Calculated properties

Compound  Symmetry  Method  Atomic volume [Å^3/atom]
strontium titanium vanadium telluride (Sr2TiVTe6)  P-3m1  GGA-PBE  31